First-principles data

With PBEsol, we obtain for Sb substituting for Mg in rock-salt MgO (charge -1) an on-site force constant of Sb along the softest direction of 11.4 eV/Å², a Sb self-force constant in the principal direction of intermediate stiffness of 16.3 eV/Å² and a Sb self-force constant along the stiffest principal axis of 16.3 eV/Å².